An As dopant on a Te site (As_Te) (next to 1 In and 2 Sb) in a sheet of BiInSb2Te6 (1 in 12) was studied in MS2, where its computed energy of the lowest unoccupied state relative to the highest occupied state equals 0.000 eV. Within DD-RSH-CAM, a Co dopant on a P site (Co_P) in orthorhombic silver orthothiophosphate [Pmn21, #31] (1 in 4) is found to have a computed energy of the lowest unoccupied state relative to the highest occupied state of 1.270 eV.